DFT results

When Y$_{2}$NS (space group R3m, #160) is calculated with BEEF-vdW, the volume is 18 Å³ per atom. When BaIrNiCu (space group R3m, #160) is calculated with rMS-RPBEl, the volume is 21 Å³ per atom. We ran SOGGA11-X on LiCa$_{4}$Ga$_{3}$N$_{6}$ (space group Im$\bar{3}$m, #229) and found that its volume is 16 Å³ per atom. We ran HSE on Ca3Ag (space group P-6m2) and found that its volume is 37 Å³ per atom. We ran HSE on Cu6In2N (space group Fm-3m) and found that its volume is 14 Å³ per atom. We ran GGA-PBEsol on Li2SiSe3 (space group Imm2) and found that its volume is 22 Å³ per atom. We ran HSE on Li2InAlS2Se2 (space group C2) and found that its volume is 23 Å³ per atom. We ran GGA-PBEsol on NaAsTi$_{2}$O$_{6}$ (space group C2/m, #12) and found that its volume is 13 Å³ per atom.